We ran r2SCAN meta-GGA on CuCaAs2O7 (P21/c, monoclinic) and found that its second-order elastic constant C11 is 143 GPa, its second-order elastic constant C12 is 61.0 GPa, its second-order elastic constant C13 is 50.2 GPa, its second-order elastic constant C22 is 163 GPa, its second-order elastic constant C23 is 56.4 GPa and its second-order elastic constant C33 is 111 GPa.